Computed values

## TiSi [Pnma, #62], (201) face, outer planes as cut: TiSi/Ti/Ti/TiSi at depths of 0.0/0.6/0.7/1.3 Å, axes: 6.5 × 3.6 × 5.0 Å
RPBE//rev-vdW-DF2 results
remark: not checked against measurements
surface formation energy (at mid-range chemical potentials): 2.47 J m⁻²